First-principles data

compound & symmetry & functional & theoretical direct band gap [eV] \\
\hline
tetragonal potassium gold telluride (KAuTe₂) & P4/mbm & DFT-HSE06 & 1.57 \\